DFT results

We ran PBEsol on AlB2-type B2Zr ((10-10) biaxial strain, ε = -0.5%) (remark: without LO-TO splitting) and found that its highest phonon wavenumber at q = 0 (without LO–TO splitting) is 802 cm-1.

When Al2AsCuSe2 (#119) is calculated with LDA+U, the reciprocal of the direction-averaged inverse hole effective mass is 0.301 m₀, the modulus of rigidity (Hill average) is 33.11 GPa, the aggregate Young's modulus Y (VRH) is 86.68 GPa, the elastic stiffness coefficient c11 is 131.5 GPa and the elastic stiffness coefficient c12 is 35.63 GPa.

We ran M06-SX on CdNaRbS2 (#119) and found that its calculated E_g^dir is 2.650 eV.

We ran r²SCAN on TiPtAuLi (I-4m2) (on the lattice of TiPtAuCu) and found that its ρ(300 K) is 31 μΩ-cm.